Computed values

* wet-etch step in which HCl in water breaks the Ge-O bond of the GeO2 cluster model GeCl3-OGeH3, associative alternative to the most favorable pathway found, 1 M etchant as a preformed complex, 3 added explicit waters: ωB97M-V/SMD//B3LYP-D4 (remark: this method missed its lab check) largest free energy barrier at 25 °C measured from the reactants or any preceding minimum 54.6 kJ/mol
* reaction of NH2OH, via its O atom, with the ZrO2 cluster model Zr(OH)3-OZr(OH)3 that breaks the Zr–O bond in aqueous solution, 3 extra explicit H2O, [etchant] = 1 M, direct route, no adduct: r2SCAN-D4/SMD//B3LYP-D4 (remark: this method missed its lab check; the metal has fewer neighbors than in many solids, so may react far more easily than its film; the metal may hold too few waters; ωB97M-V's barriers on metals are below measured ones; forms with a further bridge, which can be much lower, were left out) largest free energy barrier at 25 °C measured from the reactants or any preceding minimum 47.2 kJ/mol, base-10 logarithm of the per-bond Eyring rate in s⁻¹ at 25 °C and an etchant concentration of 1 mol L⁻¹ 4.5